Calculated properties

SiC in P63mc, B in an interstitial site at the Si core of the sessile vacancy-type Frank partial, 4H polytype, b = 1/4[0001], line direction ⟨11-20⟩, fault plane (0001), lowest-energy core found, one defect every 12.3 Å along the line by r²SCAN (remark: not checked against measurements) => transition level above the bulk valence band (+1/0, at the core) 1.38 eV, transition level above the bulk valence band (0/-2, at the core) 1.59 eV, transition level above the bulk valence band (+3/+2, in the bulk) 0.56 eV, transition level above the bulk valence band (+2/+1, in the bulk) 1.12 eV, transition level above the bulk valence band (+1/-1, in the bulk) 2.16 eV
GaAs in F-43m, gold on the gallium sublattice at the Ga-core 30° Shockley partial dislocation, Burgers vector 1/6⟨112⟩, line along ⟨110⟩, glide plane (111), core structure: glide set, with its core atoms paired along the line, one defect per 16.0 Å of line by r²SCAN (remark: not checked against measurements) => transition level above the bulk valence band (+1/0, at the core) 0.29 eV, transition level above the bulk valence band (+1/0, in the bulk) 0.02 eV, transition level above the bulk valence band (0/-1, in the bulk) 0.27 eV, transition level above the bulk valence band (-1/-2, in the bulk) 0.57 eV
InP in F-43m, In vacancy at the In core of the Lomer edge dislocation, Burgers vector 1/2⟨110⟩, line along ⟨110⟩, glide plane (001), core structure: 5/7 ring, one defect per 16.7 Å of line by r²SCAN (remark: not checked against measurements; the crystal between the cell's cores is strongly sheared; a neighbour fills the vacancy at the core or in the bulk) => transition level above the bulk valence band (+3/+1, in the bulk) 0.07 eV, transition level above the bulk valence band (+1/-3, in the bulk) 0.80 eV
CdTe in F-43m, Cu interstitial at the Cd-core 30° Shockley partial dislocation, Burgers vector 1/6⟨112⟩, line along ⟨110⟩, glide plane (111), core structure: glide set, unreconstructed, one defect per 18.5 Å of line by HSE06 on r2SCAN geometries (remark: not checked against measurements; includes the potential of a charged line, which depends on the cell) => transition level above the bulk valence band (+1/-1, at the core) 1.20 eV
GaN in P63mc, substitutional Sn on the Ga site at a pure-edge threading dislocation (b = a), Burgers vector 1/3⟨11-20⟩, line along [0001], glide plane (1-100), core structure: 8 ring, one defect per 10.4 Å of line by r²SCAN (remark: not checked against measurements) => transition level above the bulk valence band (+1/-1, at the core) 1.41 eV
AlSb in F-43m, H interstitial at the Sb-core 30° Shockley partial dislocation, Burgers vector 1/6⟨112⟩, line along ⟨110⟩, glide plane (111), core structure: glide set, with its core atoms paired along the line, one defect per 17.5 Å of line by HSE06 on r2SCAN geometries (remark: not checked against measurements; includes the potential of a charged line, which depends on the cell) => transition level above the bulk valence band (+1/0, at the core) 0.24 eV, transition level above the bulk valence band (0/-1, at the core) 0.28 eV
AlP in F-43m, substitutional Zn on the Al site at the P-core 30° Shockley partial, Burgers vector 1/6⟨112⟩, line along ⟨110⟩, glide plane (111), core structure: glide set, with its core atoms paired along the line, one defect per 15.5 Å of line by r²SCAN (remark: not checked against measurements) => transition level above the bulk valence band (0/-1, in the bulk) 0.15 eV